ZnMgSr$_{4}$Sb$_{3}$As (#8) | hybrid DFT (HSE06) | ΔH$_{mix}$ relative to Sr$_{4}$MgZnSb$_{4}$ (Cm) and Sr$_{4}$MgZnAs$_{4}$ (Cm) -0.848 meV/atom